otherwise H-terminated Si(001)-2×1, gain peak (mostly the antisymmetric Si-H stretch of SiH3 bonded to Si) in the infrared difference spectrum (after less before, reacting groups only, field normal to the surface, 20 cm-1 line width) of the step Si2H6(g) → Si2H5* + H* (at the two atoms of one dimer (bare Si and bare Ge)), slab model with a cell area of 2.4 nm² | r2SCAN+rVV10 (remark: not checked against measurements; this method's intensities are noisy on Si and Ge, and weak ones by twofold or more; the product may have lower forms) | IR intensity increase ΔI per cell, as one line of the same peak height: 61 km/mol
β-Si3N4(0001) with surface densities of 6.0 nm⁻² for NH2 and 6.0 nm⁻² for NH, gain peak (mostly the bend of NH bonded to two Si) in the infrared difference spectrum (after less before, reacting groups only, field normal to the surface, 20 cm-1 line width) of the step N-H* + SiMe2(NMe2)2 → N-SiMe2(NMe2)* + HNMe2, slab model with a cell area of 1.5 nm² | r2SCAN+rVV10 (remark: not checked against measurements; the product may have lower forms) | IR intensity increase ΔI per cell, as one line of the same peak height: 100 km/mol